Crystal  Space group  Method  net spin moment [μB/atom]
rubidium iron tetrafluoride  P4/mbm, No. 127  r²SCAN+U  0.00
Cs<sub>2</sub>TlTaS<sub>4</sub>  Cmc2<sub>1</sub>, No. 36  r2SCAN  0.00
osmium(IV) fluoride  Fdd2, No. 43  r2SCAN  0.40
Mn<sub>2</sub>Cl<sub>3</sub>  F-43m, No. 216  r2SCAN  0.00
CoRu2O6  P-31m  r²SCAN+U+rVV10  0.33
CaLuAlO<sub>4</sub>  C2/m, No. 12  r2SCAN  0.00
Fe<sub>4</sub>SiO<sub>5</sub>(PO<sub>4</sub>)F  Pmn2<sub>1</sub>, No. 31  r²SCAN+U  0.00
Bi2BrCl  C2/m  r²SCAN+rVV10  0.00
Cs<sub>2</sub>LuInBr<sub>6</sub>  P2<sub>1</sub>/c, No. 14  PBE  0.00
ordered NbTeI<sub>0.75</sub>Cl<sub>2.25</sub>  P1, No. 1  r²SCAN+D4  0.00
Na<sub>2</sub>BaSbH  P4/mbm, No. 127  HSEsol  0.00
RhTeCl  P6<sub>3</sub>mc, No. 186  r²SCAN+D4  0.00